tetragonal HfC (I4/mmm), V_Hf^0 defect, under +1% of biaxial strain in the (001) plane, 32-atom cell, Hf-rich
functional: optB86b-vdW
remark: doubtful: it includes the strain energy of another functional's geometry
defect formation enthalpy ΔHf: 9.3 eV